{"formula": "In4CdAs4Se", "sg": "R3m", "xc": "HSE", "calculated bandgap energy [eV]": 0.4}
{"formula": "Ag3NaF4", "sg": "Pmmn", "xc": "HSE", "calculated bandgap energy [eV]": 1.9}
{"formula": "C9H16N3O2P", "sg": "P21", "xc": "HSE", "calculated bandgap energy [eV]": 5.2}
{"formula": "C16H8Cl2N2O2S2", "sg": "P-1", "xc": "r²SCAN+rVV10", "calculated bandgap energy [eV]": 1.2}